Crystal  System  Functional  Remark  E$_f$(vacancy) (vs. O$_2$ at 0 K, uncorrected) [eV]
ferroelectric Pca2_1 Hf$_{0.5}$Zr$_{0.5}$O$_2$(111) film sandwiched between Ru(0001) electrodes under short-circuit conditions  6 cation planes thick, ordered alloy, hcp Ru strained to fit the film, abrupt single-domain model, polarization counted from cubic fluorite, polarized from bottom to top, with one O vacancy in the outermost layer at the bottom interface, one per 45 Å², neutral cell  LDA on r²SCAN+rVV10 geometries  not checked against measurements  3.91